BiSb₃Se₄Te₂ (space group Cm, no. 8) by DFT (LDA) (remark: doubtful: it includes the strain energy of another functional's geometry) -> heat of formation -0.19 eV per atom
AgIn₃P₂Te₂ (space group P4̄m2, no. 115) by r2SCAN+rVV10 -> heat of formation -0.31 eV per atom